Simulation summary

1. ZrNb [P4/mmm, #123]: PBEsol, Reuss's bound at 300 K B<sub>R</sub> (300 K, PBEsol) 117 GPa
2. CuZnSn3P5 [P1]: r2SCAN+rVV10 magnetic moment per atom 0.00 μ_B/atom
3. lithium hydride (LiH) [P6<sub>3</sub>/mmc, #194]: DFT-r2SCAN computed energy band gap 4.93 eV
4. NbPS [Immm, #71]: DFT-r2SCAN formation energy per atom -0.97 eV per atom
5. LiCaI<sub>3</sub> [C2/m, #12], temperature: 300: PET-OMAD, anharmonic (SCPH) (on a structure that the potential relaxed and DFT didn't) lowest static mode wavenumber in the superlattice at room temperature from SCPH using a machine-learned force field 16 1/cm, lowest static phonon frequency among unit-cell-doubling modes at room temperature from SCPH using a machine-learning interatomic potential 16 1/cm, anharmonicity measure σ^A at room temperature (SCPH, MLIP) 0.40, vibrational free energy at room temperature from SCPH with a machine-learned potential -67.4 meV per atom, lowest temperature of dynamical stability from SCPH with an MLIP 0.0 K
6. perovskite lanthanum tungsten nitride: DFT-r2SCAN electron effective mass m* 1.06 m0
7. Tl2ZnTe2 [Ibam]: r2SCAN+rVV10 min. optical phonon freq. (Γ point) 31 1/cm, maximum zone-center phonon frequency with LO-TO splitting 183 1/cm
8. ScMgRh<sub>2</sub> [Fm-3m, #225]: phonons alone in r2SCAN, at 300 K mean free path of conduction electrons at room temperature with the r2SCAN meta-GGA 22.5 nm